Computed values

## CHCHCO* dissociation to CCHCO* + H* at the (111) surface of nickel
RPBE//rev-vdW-DF2 results
remark: not checked against measurements
reaction energy (each species adsorbed separately): 0.14 eV

## hydrogen interstitial close to the amorphous HfO2/amorphous In3GaZn2O8 interface, 3.0 Å into the amorphous In3GaZn2O8 from interface 1, bonded to 1 O at charge +1, bonded to 1 Ga + 1 In at charge -1
HSE06 results
remark: one site in one model; a metastable level; the glass itself may hold the carrier; this method missed its lab check
transition level above valence band of amorphous In3GaZn2O8 (0/-1): 1.42 eV
transition level below conduction band of amorphous In3GaZn2O8 (0/-1): 0.84 eV
transition level above valence band of amorphous HfO2 (0/-1): 1.72 eV
transition level below conduction band of amorphous HfO2 (0/-1): 3.83 eV

## Pd at the Σ13 (320)[001] symmetric tilt grain boundary in fcc Cu, substituting for Cu 1.3 Å from the boundary plane, one solute atom per 0.69 nm²
r2SCAN results
remark: this method missed its lab check
segregation energy from a substitutional site in bulk Cu (negative if bound): -0.09 eV

## nickel monosilicide (NiSi) [#62], N_{i} center, under 1 bar of N2, if no compound forms
r2SCAN results
remark: not checked against measurements
log10 of the solubility in N atoms per host atom (100 °C): -30.1
log10 of the solubility in N atoms per host atom (400 °C): -18.9
log10 of the solubility in N atoms per host atom (800 °C): -13.6

## InGaZnO4 [P2/m], N on O's site next to Zn on Ga's site, Ga and Zn ordered in rows, charge +1, spin 1/2, on the O site with 2 Ga and 2 Zn at a mean 1.99 Å, about Cs symmetry, nucleus: Zn with 4 O at 1.98 to 2.20 Å and 1 N at 2.20 Å, 2.2 Å from the atom with the most spin, mean of 2 alike
HSE06 results
remark: this charge is never the stable one; the isotropic part lacks core polarization
isotropic ⁶⁷Zn hyperfine coupling a: 11.9 MHz
axial ⁶⁷Zn hyperfine coupling b (A∥ = a + 2b): 3.71 MHz

## a 4-atom Ni cluster on W(110), unreacted with the surface
r2SCAN+rVV10 results
remark: this method missed its lab check
energy of the heaped or upright form less the flat-lying form: 1.81 eV

## amorphous Al2O3 with 7.2 OH/nm², reaction O-H* + Ru(dmbd)(CO)3 → O-Ru(CO)3(dmbd·H)* (Ru(dmbd)(CO)3 = tricarbonyl(2,3-dimethylbutadiene)ruthenium), 1.11 nm² cell
optB88-vdW//r2SCAN+rVV10 results
remark: not checked against measurements; one patch of a glass that a learned potential made; the slab has a lower form
reaction energy (from the separated reactants to the adsorbed products): -0.50 eV

## tetraberyllium boride (Be4B) [#129], r2SCAN structure
r2SCAN results
product ρλ of resistivity and mean free path (constant mean free path, along a): 11.5 ×10⁻¹⁶ Ω m²
product ρλ of resistivity and mean free path (constant mean free path, along c): 26.1 ×10⁻¹⁶ Ω m²
product ρλ of resistivity and mean free path (constant mean free path, from the conductivity's mean over directions): 14.1 ×10⁻¹⁶ Ω m²